With r2SCAN+rVV10, we obtain for an α-In<sub>2</sub>Se<sub>3</sub>-type Ga<sub>2</sub>S<sub>2</sub>Se monolayer ordered S-Ga-S-Ga-Se upward (polar AbBaC stacking held at the lattice of the polar form, whose tetrahedral metal is at the bottom) (remark: not checked against measurements) a ΔE<sub>tot</sub> w.r.t. the polar polymorph of 7.90 meV per 5-atom cell.

With r²SCAN, we obtain for single-layer Al<sub>2</sub>O<sub>3</sub> with an α-In<sub>2</sub>Se<sub>3</sub>-type structure (in a form that is polar, but stacked as AbBaC, on the polar form's lattice) (remark: not checked against measurements) a ΔE<sub>tot</sub> w.r.t. the polar polymorph of 6.60 meV per 5-atom cell.

With r2SCAN+rVV10, we obtain for single-layer Ga<sub>2</sub>O<sub>3</sub> with an α-In<sub>2</sub>Se<sub>3</sub>-type structure (in a form with sixfold metals and the middle anion centred (AbCaB), on its own relaxed lattice) (remark: not checked against measurements) a ΔE<sub>tot</sub> w.r.t. the polar polymorph of 42.62 meV per 5-atom cell.

With HSE06 on r2SCAN+rVV10 geometries, we obtain for an α-In<sub>2</sub>Se<sub>3</sub>-type Al<sub>2</sub>Se<sub>2</sub>Te monolayer ordered Se-Al-Se-Al-Te upward (reference: polar form with bottom tetrahedral metal, AbCaB configuration with both cations octahedral and the middle anion centred, at the polar form's lattice constant) (remark: not checked against measurements) a ΔE<sub>tot</sub> w.r.t. the polar polymorph of 493.48 meV per 5-atom cell.

Calculations on single-layer Al<sub>2</sub>Te<sub>3</sub> with an α-In<sub>2</sub>Se<sub>3</sub>-type structure (in a form with both metals fourfold, on the polar form's lattice) with r2SCAN+rVV10 (remark: not checked against measurements) yield a ΔE<sub>tot</sub> w.r.t. the polar polymorph of 179.02 meV per 5-atom cell.